Compound  Symmetry  Case  Theory  Remark  Result
ZnGaInO4  P2/m  Si–vacancy defect pair (Si_Ga–v_In), Ga and Zn ordered in rows, charge -1, spin 1/2, on the In site with 6 O at a mean 2.19 Å, about C1 symmetry, nucleus: In with 6 O at 2.13 to 2.23 Å, 5.1 Å from the atom with the most spin  PBEsol on HSE06 geometries  the sign means little, as η is near 1  quadrupolar coupling constant C_Q of ¹¹⁵In -149 MHz
bixbyite In2O3  Ia-3  O self-interstitial (O_i), charge -1, spin 1/2, about C1 symmetry, nucleus: In with 7 O at 2.15 to 2.42 Å, 2.15 Å from the atom with the most spin  r2SCAN on HSE06 geometries  this charge is never the stable one  quadrupolar coupling constant C_Q of ¹¹⁵In 148 MHz; Voronoi spin population of the atom -0.006 electrons